crystal	symmetry	system	method	remark	result	measured
sodium hydroxide	I4/m	-	DFT-PBE	-	K_0 19 GPa	-
barium nickel fluoride Ba2NiF6	I4/mmm	-	r2SCAN+rVV10	-	K_0 74 GPa	-
Hg5Al2I2Cl6	P-1	-	r2SCAN+D4	-	volume per atom 31 Å^3/atom	-
Pb2BrF3	P31m	-	DFT-PBE	-	heat of formation -2.0 eV per atom	-
B8Se12S3I6	P63/m	-	r2SCAN+rVV10	-	volume per atom 28 Å^3/atom	-
Fe2AsF3	P-1	-	r2SCAN+U	-	largest atom-resolved magnetic moment 3.34 μ_B; J_s 0.00 T; energetic preference for ferromagnetism over the lowest-lying alternative ordering -32.7 meV per magnetic atom	-
CuHgPS4	Pna21	-	r2SCAN+rVV10	-	volume per atom 21 Å^3/atom	-
thorium nickel silicide ThNiSi	P63/mmc	-	DFT (r2SCAN)	-	G 44 GPa; Young's modulus 118 GPa	-
BiMnS2Br	C2/m	-	DFT (r2SCAN)	-	largest atom-resolved magnetic moment 4.39 μ_B; J_s 0.00 T; energetic preference for ferromagnetism over the lowest-lying alternative ordering -26 meV per magnetic atom	-
HoMgHO2	R3m	-	hybrid DFT (HSE06)	4f levels left out	calculated energy gap 5.3 eV	-
α-BiI	C2/m	-	r2SCAN+D4	-	density 6.75 g/cc; energy above the lowest-energy combination of other phases 11 meV atom⁻¹	-
KVCl2F2	P4/mbm	-	r2SCAN+U	-	largest atom-resolved magnetic moment 1.53 μ_B; J_s 0.00 T; energetic preference for ferromagnetism over the lowest-lying alternative ordering -2 meV per magnetic atom	-
copper germanide CuGe	P63/mmc	-	r2SCAN+rVV10	-	heat of formation 0.1 eV per atom	-
Cs2BaSrI6	P21/m	-	r2SCAN+rVV10	-	magnetic moment 0.0 μB per atom	-
hollandite RbCr4O8	-	-	DFT (r2SCAN)	-	magnetic moment 0.7 μB per atom	-
Sc5As3P	P4/nmm	-	PBEsol, fully quasi-harmonic	-	mean linear thermal expansion coefficient at 300 K (full QHA, PBEsol) 10.7 ppm/°C	-
tin	Pmma	-	DFT (r2SCAN)	-	calculated energy gap 0.0 eV	Sn (α (gray tin), Fd-3m): band gap 0.0 eV (zero-gap)
rubidium tantalum selenide RbTaSe3	Cm	no spin	r2SCAN+rVV10	-	volume per atom 28 Å^3/atom	-
CsK4Cl5	C2/m	-	r2SCAN+rVV10	-	volume per atom 35 Å^3/atom	-
SrInGeH	P3m1	-	r2SCANh	-	heat of formation -0.5 eV per atom	-
sodium copper titanium selenide NaCuTiSe3	Cmcm	-	hybrid DFT (HSE06)	-	calculated E_g^dir 0.22 eV; density 4.97 g/cc	-
Fe4O5(OH)3	P1	-	r2SCAN+rVV10	-	heat of formation -1.4 eV per atom	-
Sr3Sc2Si3O12	Ia-3d	compare: mixture	LDA against the same mixture	-	LDA energy relative to the mixture of competing phases -19 meV atom⁻¹	-
sodium gallium telluride NaGaTe2	I4/mcm	-	r2SCANh	-	calculated E_g^dir 1.21 eV; density 4.97 g/cc	-
vanadium gallium carbide V4GaC3	P63/mmc	-	DFT (r2SCAN)	-	volume per atom 10 Å^3/atom	-
barium strontium hafnium oxide BaSr2Hf2O7	I4/mmm	-	r2SCANh	-	volume per atom 15 Å^3/atom	-
BeCN2	I-4m2	-	HSE06+D3	-	heat of formation -0.5 eV per atom	-
scandium ruthenium silicide ScRu2Si2	Pbcm	-	DFT (r2SCAN)	-	magnetic moment 0.0 μB per atom	-
hafnium carbodiimide	C2/c	-	DFT (r2SCAN)	-	density 3.76 g/cc; energy above the lowest-energy combination of other phases 43 meV atom⁻¹; energy of cohesion 6.43 eV per atom	-
silver copper sulfide	Cmcm	-	DFT (r2SCAN)	-	density 6.14 g/cc; energy above the lowest-energy combination of other phases 17 meV atom⁻¹; energy of cohesion 3.42 eV per atom	density 6.26 g/cm³ (stromeyerite, calculated from X-ray cell)
AgMnSbBr6	P312	-	r2SCAN+U+rVV10	-	density 4.84 g/cc; energy above the lowest-energy combination of other phases 11 meV atom⁻¹	-
cesium cobalt iron oxide Cs4Co2Fe2O9	P-3	-	r2SCAN+rVV10	-	largest atom-resolved magnetic moment 3.32 μ_B; J_s 0.00 T; energetic preference for ferromagnetism over the lowest-lying alternative ordering -579 meV per magnetic atom	-